Calculated properties

| Crystal | Space group | Functional | Remark | Mixing enthalpy with respect to Fm-3m PbSe and Fm-3m ZnSe [meV per atom] |
|---|---|---|---|---|
| PbZn3Se4 | Pm-3m, no. 221 | DFT-PBEsol | doubtful: the cell and its end members may not have kept one structure | 121.4 |